Computed values

## Ba2 O6 Ru1 Ti1 (Pmm2, #25)
GGA-PBEsol results
density of states N(E) averaged over approximately E_F ± 0.2 eV: 0.393 states/eV per atom
spin polarisation in the vicinity of the Fermi level: 9.36 %
largest local spin magnetic moment μ_spin: 0.196 Bohr magnetons

## pyrite-type ZnSe2 (Pa-3)
HSE results
calculated bandgap energy: 1.68 eV

## Ca2 H6 Os1 (Fm-3m, #225), -1% biaxial strain in the (110) plane
GGA-PBE results
calculated bandgap energy: 2.75 eV

## NaCl-type SnAs
GGA-PBEsol results
ΔH_f: -0.10 eV per atom

## zinc blende AlAs, at 3 GPa
HSE results
calculated bandgap energy: 2.07 eV
experiment: AlAs (zincblende, F-43m) at ambient pressure: band gap 2.13 eV (300 K)

## Mg2 N4 Si1 Sn1 (I-4, #82), +1.6% uniaxial strain along [001]
GGA-PBE results
volume: 12.5 Å3/atom

## Hf1 Te2 (P-3m1, #164), -4.5% uniaxial strain along [1-100], other dimensions held
PBE+D3(BJ) results
lowest q = 0 optical phonon frequency ν_opt (minus sign if imaginary): 104.7 cm^-1

## ordered Mg0.5Hg0.5S (P-4m2, #115)
MACE-MPA-0 (machine-learned potential) results
C44: 26.41 GPa
ν_VRH: 0.350
isotropic aggregate V_P: 3.949 km/s
transverse wave speed c_T in a polycrystalline solid: 1.899 km/s
Θ_D (elastic): 217.1 K

## As4 Cu3 Mg3 (P-43m, #215), +2% biaxial strain in the (001) plane
GGA-PBE results
volume: 20.8 Å3/atom

## Bi2 S3, two-dimensional crystal, +1.5% uniaxial strain along a shortest lattice vector
PBE+D3 results
m_e*: 0.15 mₑ

## Ba2CoSe2O6Cl2 (Pnnm)
GGA-PBEsol results
remark: doubtful
m_e*: 5.49 mₑ

## Cu1 Li1 Sb1 (P63mc, #186)
PW91 results
ΔH_f: -0.29 eV per atom

## ordered Ga0.75In0.25Sb (P-43m, #215)
PET-OMAD-S (machine-learned potential) results
ΔH_f: -0.10 eV per atom

## Ba2SrPbHf4O12 (I4/mmm), -2.4% uniaxial strain along [100], other dimensions held
r²SCAN results
mean NN distance: 2.211 Å
minimum first-shell coordination distance d_min of Ba: 2.856 Å
largest Ba–ligand distance in the first coordination shell: 2.940 Å

## ordered Hf1.5Zr0.5N (Amm2, #38)
r²SCAN results
cell length a: 3.255 Å
cell length b: 7.510 Å
lattice parameter c: 7.596 Å
density: 11.71 g cm⁻³
mean NN distance: 2.229 Å
minimum first-shell coordination distance d_min of Zr: 2.266 Å

## MgSiO3 (R3c)
HSEsol results
calculated smallest direct gap: 7.013 eV
experiment: MgSiO3 (enstatite, Pbca): band gap 8.8 eV (300 K, normal-incidence specular reflectance)

## F10 Ni3 Sr2 (C2/m, #12)
PBE+U results
cell length a: 18.26 Å
cell length b: 5.924 Å
lattice parameter c: 7.626 Å
interaxial angle β in the conventional cell: 110.9 °

## TaMoN2 (P-3m1)
r²SCAN results
remark: doubtful: it includes the strain energy of another functional's geometry
ΔH_f: -0.79 eV per atom

## O16 Pt3 Sr8 V1 (I-4, #82)
PBE+U results
net magnetic moment μ: 0.04 Bohr magnetons per atom

## full-Heusler LiPd2Ge
GGA-PBEsol results
density of states N(E) averaged over approximately E_F ± 0.2 eV: 0.444 states/eV per atom
mean carrier speed at the Fermi energy: 7.198 10⁵ m/s

## Ca1 O4 Sr1 V1 (I4mm, #107)
CHGNet 0.3.0 (machine-learned potential) results
remark: without LO-TO splitting
highest Γ-point phonon frequency: 524 cm^-1

## Cd4 Mg2 Se3 Te3 (P3m1, #156), -2.4% uniaxial strain along [11-20]
MACE-MPA-0+D3(BJ) (machine-learned potential) results
strain energy: 2.015 meV/atom
uniaxial normal stress (compression negative): -0.867 GPa

## Cd1 O4 Sn2 Zn1 (P4/mmm, #123)
PBE+D3(BJ) results
density of states N(E) averaged over approximately E_F ± 0.2 eV: 0.185 states/eV per atom

## Mo1 S2 Se2 Ti1 (P3m1, #156)
PW91 results
remark: doubtful: it includes the strain energy of another functional's geometry
ΔH_f: -0.92 eV per atom